Calculations on V_O defect in amorphous In-Ga-Zn oxide, In/Ga/Zn = 1/3/2 (sample of 32 electron-trapping sites, Fermi energy at the conduction band edge) with HSE06 (remark: a learned potential made the glass; not checked against measurements) yield a percentage of sites whose stable charge state is 0 of 88 % and a percentage of sites whose stable charge state is +2 of 12 %.
Calculations on V_O defect in amorphous Ga-Zn oxide, Ga/Zn = 2/1 (sample of 32 electron-trapping sites, Fermi energy at the conduction band edge) with DD-PBE0 (remark: a learned potential made the glass; not checked against measurements) yield a percentage of sites whose stable charge state is 0 of 100 %.
Calculations on V_O defect in amorphous In-Ga-Zn oxide, In/Ga/Zn = 1/3/6 (sample of 32 electron-trapping sites, Fermi energy at the conduction band edge) with DD-PBE0 (remark: a learned potential made the glass; not checked against measurements) yield a percentage of sites whose stable charge state is 0 of 97 % and a percentage of sites whose stable charge state is +2 of 3 %.
Calculations on V_O defect in amorphous In-Ga oxide, In/Ga = 1/1 (sample of 32 electron-trapping sites, Fermi energy at the conduction band edge) with DD-PBE0 (remark: a learned potential made the glass; not checked against measurements) yield a percentage of sites whose stable charge state is 0 of 69 % and a percentage of sites whose stable charge state is +2 of 31 %.
With HSE06 (relaxed in HSE06), we obtain for the V_O-2H complex in a-GaZnO with Ga:Zn = 5:1 (sample of 8 electron-trapping sites, Fermi energy at the conduction band edge) (remark: a learned potential made the glass; not checked against measurements) a percentage of sites whose stable charge state is 0 of 88 % and a percentage of sites whose stable charge state is +2 of 12 %.
With DD-PBE0, we obtain for V_O defect in amorphous In-Ga-Zn oxide, In/Ga/Zn = 2/1/2 (sample of 27 electron-trapping sites, Fermi energy at the conduction band edge) (remark: a learned potential made the glass; not checked against measurements) a percentage of sites whose stable charge state is 0 of 52 % and a percentage of sites whose stable charge state is +2 of 48 %.
With HISS, we obtain for V_O defect in amorphous Ga-Zn oxide, Ga/Zn = 1/2 (sample of 28 electron-trapping sites, Fermi energy at the conduction band edge) (remark: a learned potential made the glass; not checked against measurements) a percentage of sites whose stable charge state is 0 of 100 %.
With HSE06 (relaxed in HSE06), we obtain for an O vacancy in amorphous In-Ga oxide (In:Ga = 1:2) (32 sampled sites that can trap electrons, Fermi level at the conduction band minimum) (remark: a learned potential made the glass; not checked against measurements) a percentage of sites whose stable charge state is 0 of 56 % and a percentage of sites whose stable charge state is +2 of 44 %.
Calculations on V_O defect in amorphous In-Ga oxide, In/Ga = 1/5 (sample of 30 electron-trapping sites, Fermi energy at the conduction band edge) with HSE06 (relaxed in HSE06) (remark: a learned potential made the glass; not checked against measurements) yield a percentage of sites whose stable charge state is 0 of 60 % and a percentage of sites whose stable charge state is +2 of 40 %.
Calculations on V_O defect in amorphous In-Zn oxide, In/Zn = 1/5 (sample of 24 electron-trapping sites, Fermi energy at the conduction band edge) with DD-PBE0 (remark: a learned potential made the glass; not checked against measurements) yield a percentage of sites whose stable charge state is 0 of 50 % and a percentage of sites whose stable charge state is +2 of 50 %.